First-principles data

HSE06 with spin–orbit coupling predicts that Ca2N2F (No. 15) has a thermopower of the undoped material at room temperature assuming DOS-proportional scattering of 6 uV/K, a thermopower of the undoped material at 600 K assuming DOS-proportional scattering of 12 uV/K and a thermopower of the undoped material at 900 K assuming DOS-proportional scattering of 17 uV/K.
r2SCAN with spin–orbit coupling gives defect chalcopyrite zinc gallium telluride a thermopower of the undoped material at 600 K assuming DOS-proportional scattering of -174 uV/K and a thermopower of the undoped material at 900 K assuming DOS-proportional scattering of -94 uV/K.
r2SCAN with spin–orbit coupling gives LiMg2Tl (Fm-3m) (remark: The undoped crystal's own electrons and holes change the coefficient by 10 μV/K or more up to 10²¹ per cm³ at 300 K, up to 10²¹ at 600 K and up to 10²¹ at 900 K, and the second set's often at heavier doping and lower temperature too. Those values, of which some even have their sign reversed, hang on the overlap, and on giving electrons and holes the same relaxation time. r2SCAN can close a real gap. HSE06 gives these bands no gap) a thermopower of the undoped material at room temperature assuming DOS-proportional scattering of 4 uV/K, a thermopower of the undoped material at 600 K assuming DOS-proportional scattering of 7 uV/K and a thermopower of the undoped material at 900 K assuming DOS-proportional scattering of 11 uV/K.
HSE06 with spin–orbit coupling predicts that La2PtO4 (No. 64) has a thermopower of the undoped material at 900 K assuming DOS-proportional scattering of -952 uV/K.
r2SCAN+U with spin–orbit coupling predicts that Ni2Sc2O7 (Fd-3m) (remark: The undoped crystal's own electrons and holes change the coefficient by 10 μV/K or more up to 10¹⁹ per cm³ at 900 K, and the second set's often at heavier doping and lower temperature too. Those values hang on the gap, and on giving electrons and holes the same relaxation time. HSE06 gives these bands a gap of 1.99 eV) has a thermopower of the undoped material at 600 K assuming DOS-proportional scattering of -725 uV/K and a thermopower of the undoped material at 900 K assuming DOS-proportional scattering of -501 uV/K.
HSE06 with spin–orbit coupling predicts that BiI3 (P-31m) has a thermopower of the undoped material at 900 K assuming DOS-proportional scattering of -841 uV/K.
r2SCAN with spin–orbit coupling predicts that Ag2HgSiTe4 (I-42m) (remark: The undoped crystal's own electrons and holes change the coefficient by 10 μV/K or more up to 10¹⁸ per cm³ at 300 K, up to 10¹⁹ at 600 K and up to 10²⁰ at 900 K, and the second set's often at heavier doping and lower temperature too. Those values, of which some even have their sign reversed, hang on the gap, and on giving electrons and holes the same relaxation time. r2SCAN usually makes a gap too narrow. HSE06 gives these bands a gap of 0.48 eV) has a thermopower of the undoped material at room temperature assuming DOS-proportional scattering of -129 uV/K, a thermopower of the undoped material at 600 K assuming DOS-proportional scattering of -71 uV/K and a thermopower of the undoped material at 900 K assuming DOS-proportional scattering of -57 uV/K.
r2SCAN with spin–orbit coupling gives ZnAu2O4 (I41/a) a thermopower of the undoped material at 900 K assuming DOS-proportional scattering of 705 uV/K.
r2SCAN with spin–orbit coupling predicts that β-tin selenide (remark: The undoped crystal's own electrons and holes change the coefficient by 10 μV/K or more up to 10¹⁸ per cm³ at 600 K and up to 10¹⁹ at 900 K, and the second set's often at heavier doping and lower temperature too. Those values hang on the gap, and on giving electrons and holes the same relaxation time. r2SCAN usually makes a gap too narrow. HSE06 gives these bands a gap of 0.45 eV) has a thermopower of the undoped material at room temperature assuming DOS-proportional scattering of 325 uV/K, a thermopower of the undoped material at 600 K assuming DOS-proportional scattering of 85 uV/K and a thermopower of the undoped material at 900 K assuming DOS-proportional scattering of -12 uV/K.
r2SCAN with spin–orbit coupling gives monoclinic barium bismuthate (No. 12) (remark: The undoped crystal's own electrons and holes change the coefficient by 10 μV/K or more up to 10¹⁸ per cm³ at 300 K, up to 10²⁰ at 600 K and up to 10²⁰ at 900 K, and the second set's often at heavier doping and lower temperature too. Those values, of which some even have their sign reversed, hang on the gap, and on giving electrons and holes the same relaxation time. r2SCAN usually makes a gap too narrow. HSE06 gives these bands a gap of 0.59 eV) a thermopower of the undoped material at room temperature assuming DOS-proportional scattering of -364 uV/K, a thermopower of the undoped material at 600 K assuming DOS-proportional scattering of -204 uV/K and a thermopower of the undoped material at 900 K assuming DOS-proportional scattering of -150 uV/K.
r2SCAN with spin–orbit coupling gives SrLa2Ta2N6 (No. 139) (remark: The undoped crystal's own electrons and holes change the coefficient by 10 μV/K or more up to 10¹⁹ per cm³ at 600 K and up to 10²⁰ at 900 K, and the second set's often at heavier doping and lower temperature too. Those values, of which some even have their sign reversed, hang on the gap, and on giving electrons and holes the same relaxation time. r2SCAN usually makes a gap too narrow. HSE06 gives these bands a gap of 0.85 eV) a thermopower of the undoped material at room temperature assuming DOS-proportional scattering of -486 uV/K, a thermopower of the undoped material at 600 K assuming DOS-proportional scattering of -188 uV/K and a thermopower of the undoped material at 900 K assuming DOS-proportional scattering of -123 uV/K.
HSE06 with spin–orbit coupling predicts that SnGe3S4 (Pm) has a thermopower of the undoped material at 900 K assuming DOS-proportional scattering of -553 uV/K.